ZrGeO4 (space group I41/amd), (110) surface, ending in 2 O over ZrGe, from the bulk band edges | DFT-HSE06 | ionization potential: 9.22 eV
Bi3RuO7 (space group C2221), (001) face, Bi2O3-terminated, with 2 O beneath, from the bulk band edges | DFT-r2SCAN | ionization potential: 4.34 eV
CaFe2Sb2(PO4)6 (space group R-3), (0001) face, Fe-terminated, with 3 O beneath, from the bulk band edges | r2SCAN+U | ionization potential: 8.47 eV
manganese(III) phosphate (space group Pnma), (101) face, terminated by 2 O, with O beneath, from the bulk band edges | r2SCAN+U | ionization potential: 8.06 eV
rock-salt MgS (space group Fm-3m), (210) surface, ending in MgS over MgS, from the bulk band edges | DFT-r2SCAN | ionization potential: 5.74 eV
rock salt strontium oxide, (110) face, terminated by half a plane of SrO, with SrO beneath, from the bulk band edges | DFT-HSE06 | ionization potential: 4.62 eV
Cd4Al6O12Te (space group I-43m), (100) face, terminated by half a plane of Al, with 2 Cd beneath, from the bulk band edges | DFT-HSE06 | ionization potential: 8.25 eV
NiTi2O5 (space group Cmcm), (110) face, terminated by 2 O, with O beneath, from the bulk band edges | r2SCAN+U | ionization potential: 6.55 eV
SrTi(PO4)2 (space group C2/c), (20-1) face, terminated by half a plane of SrO2, with 2 O beneath, from the bulk band edges | DFT-HSE06 | ionization potential: 8.85 eV
Rb3BiSe3 (space group P213), (110) surface, ending in Se over Rb, from the bulk band edges | r2SCAN+rVV10 | ionization potential: 5.03 eV
Ba2BiSbO6 (space group C2/m), (31-1) surface, ending in O over O and O, from the bulk band edges | DFT-r2SCAN | ionization potential: 5.14 eV
Zn8Se7S (space group F-43m), (110) surface, ending in Zn4Se4 over Zn4Se3S, from the bulk band edges | DFT-HSE06 | ionization potential: 6.35 eV
MoSeS (space group P-3m1), (0001) surface, ending in Se over Mo, from the bulk band edges | DFT-HSE06 | ionization potential: 4.99 eV
half-Heusler NbRuSb (space group F-43m), (100) surface, ending in half a plane of Ru over NbSb, from the bulk band edges | DFT-r2SCAN | ionization potential: 4.23 eV
ordered Sn0.125Ge0.875Te (space group R3m), (11-20) face, SnGe3Te4-terminated, with Ge4Te4 beneath, from the bulk band edges | r2SCAN+rVV10 | ionization potential: 4.48 eV
LiCrSi2O6 (space group P21/c), (100) face, terminated by half a plane of O, with LiCr, O, 2 O, Si, Si, 2 O, O, LiCr, 2 O and O beneath, from the bulk band edges | DFT-HSE06 | ionization potential: 8.27 eV